Computed values

Formula, Symmetry, Functional, Remark, Formation energy from the elements [eV/atom], experiment
In2AlAs3, Cc, DFT-PBEsol, -, -0.3, -
NaCl-type ScS, -, WC, -, -2.0, "formation enthalpy -413 kJ/mol (NaCl type, 298 K)"
ordered W0.5Mo0.5NBr, P-6m2, PBE+D3(BJ), -, 0.2, -
Cr3NiPb4, P-3m1, DFT (LDA), doubtful: it includes the strain energy of another functional's geometry, 0.6, -
CaPbNb2O6, P4/mmm, SCAN, doubtful: it includes the strain energy of another functional's geometry, -2.5, -
BiNbO4, Cmmm, TPSS, doubtful: it includes the strain energy of another functional's geometry, -1.9, -
WSTe, P-6m2, DFT (LDA), doubtful: it includes the strain energy of another functional's geometry, -0.5, -
ordered NbWSe2.5Te1.5, P3m1, MACE-MPA-0 (machine-learned potential), doubtful: it includes the strain energy of another functional's geometry, -0.5, -
ordered In0.5Ga0.5P, P3m1, DFT-PBEsol, -, -0.3, -
ordered Cd0.5Zn0.5Sc2O4, F-43m, WC, -, -2.9, -
Ca2SiCO6, R32, DFT-PBEsol, doubtful: it includes the strain energy of another functional's geometry, -2.5, -
MnSi, Pm-3m, DFT (LDA), -, -0.5, MnSi (P213): formation enthalpy -58.8 kJ/mol (298 K)
CuPH4, Cmmm, rev-vdW-DF2, -, 0.5, -
In4P3N, P-43m, LAK, -, -0.3, -
Al2B2N3Sb, Amm2, DFT-PBE, -, -0.2, -
WMo, Cmmm, RPBE, -, 0.0, -
NbZrSi2O8, I-4m2, DFT (LDA), doubtful: it includes the strain energy of another functional's geometry, -3.2, -
ordered AlP0.5As0.5, R3m, DFT-r2SCAN, doubtful: it includes the strain energy of another functional's geometry, -0.7, -
VTaSi2, R-3m, MACE-MPA-0 (machine-learned potential), -, -0.1, -
ordered CdTe0.5S0.5, Cm, rev-vdW-DF2, doubtful: it includes the strain energy of another functional's geometry, -0.5, -
YLuSi2O7, C2, DFT-PBE, doubtful: it includes the strain energy of another functional's geometry, -3.2, -
ordered W0.75Mo0.25S1.5Se0.5, Imm2, DFT (LDA), doubtful: it includes the strain energy of another functional's geometry, -0.9, -
Ti3PtAl4, Pm, DFT (LDA), doubtful: it includes the strain energy of another functional's geometry, -0.5, -
HfTiPtSe6, P3m1, PBE+D3(BJ), -, -0.9, -
Fe9Ga2Ge, I4/mmm, vdW-DF-cx, doubtful: it includes the strain energy of another functional's geometry, -0.1, -
CsBiO2, C2/c, MACE-MPA-0 (machine-learned potential), -, -1.5, -
ScCrGe2, Cmcm, DFT-PBE, doubtful: it includes the strain energy of another functional's geometry, -0.1, -
Ni2Ga2Sn, P-4c2, DFT-PBE, -, -0.2, -
NaAgAs, P63/mmc, PET-MAD-S 1.6 (machine-learned potential), -, -0.2, -
AlB2N3, Amm2, MACE-MPA-0 (machine-learned potential), doubtful: it includes the strain energy of another functional's geometry, -1.0, -
hexagonal MoSi2, -, DFT-PBE, -, -0.5, MoSi2 (I4/mmm): formation enthalpy -131.9 kJ/mol (298 K)
ordered Cd0.2Zn0.8S0.8Te0.2, R3m, MACE-MPA-0 (machine-learned potential), -, -0.7, -